Simulation summary

Compound  Symmetry  Theory  Volume [A^3/atom]
InAl4N4Sb  R3m  DFT-PBEsol  14.0